Simulation summary

| crystal | space group | case | theory | result |
|---|---|---|---|---|
| MgZnS2 | P3m1 | 1 + 1 superlattice | AFQMC | cohesive energy E_c 3.580 eV atom⁻¹ |
| Cd4S2SeTe | #82 | - | r²SCAN | median of the optical transition energies 5.348 eV |